Calculations on RbLi₂ScP₂ (space group P-3m1) with DFT (PBEsol) (remark: without LO-TO splitting) yield a highest Γ-point phonon frequency of 495 cm⁻¹.
Calculations on Ba₃As₂Bi (space group P-62m) with PET-OMAD-S+D3(BJ) (machine-learned potential) yield a single-crystal elastic constant C44 of 19.63 GPa, a ν (Hill average) of 0.315, a polycrystalline P-wave velocity of 3.033 km/s, an isotropic aggregate V_S of 1.577 km/s and a Debye temperature derived from elastic moduli of 159.0 K.